Within optB88-vdW, a 2D form of GeSb$_{2}$Se$_{4}$ in No. 160 (1 layer) (remark: doubtful) is found to have an IP of 5.04 eV.